formula  space group  method  result
LaRhH6  R-3m, No. 166  DFT (PBEsol)  formation energy per atom -0.52 eV/atom
6H-Ba4Ta2O9  P6_3/m, No. 176  SevenNet-l3i5 (machine-learned potential)  formation energy per atom -2.96 eV/atom
ordered Nb0.5Ta0.5Mo2  P3m1, No. 156  optB86b-vdW  atomic volume 16.3 Å^3/atom
KLiMgSe2  I-4m2, No. 119  PET-OMAD-S (machine-learned potential)  bulk modulus B 23 GPa